First-principles data

Compound & System & Functional & Remark & Initial-state O 1s core-level binding energy shift relative to the O average in the defect-free film [eV] & Initial-state contribution to the O 1s binding energy shift, referenced to the same atom with no defect present [eV] \\
\hline
amorphous InGaZnO4 (cooled at 270 K/ps) & O atom (bonded to 2 Ga and 1 Zn; 1.97 Å from the defect) at interstitial H (charge -1; as a hydroxyl; nearest metals Zn at 2.4 Å, Ga at 2.4 Å, Ga at 2.5 Å, In at 2.7 Å and Zn at 2.7 Å) & r2SCAN & not checked against measurements; a learned potential made the glass; the structure isn't a minimum in HSE06; it may ionize in a larger cell; metals trap two of the electrons, and in HSE06 such forms are almost never as stable as charge +1; without the cell's charged background, about 0.2 eV higher per unit of positive charge; with the core hole its sign may differ & 0.25 & -0.16 \\